When trigonal In$_3$LaAs$_2$ (indium lanthanum arsenide) [No. 164] is calculated with DFT (r2SCAN), the volume is 25 Å³/atom.

When monoclinic InScCS [No. 10] (uniaxial [001] strain of +1.5%) is calculated with DFT (r2SCAN), the lattice constant a is 6.074 Å, the lattice constant b is 3.503 Å, the lattice constant c is 6.495 Å, the density is 5.214 g/cm³, the mean distance to the nearest neighbour is 2.424 Å and the shortest distance from S to its first shell of neighbours is 2.677 Å.